First-principles data

Formula	Symmetry	Method	Atomic volume [A^3/atom]
ScZnGaO4	R3m	MACE-MPA-0 (machine-learned potential)	11.7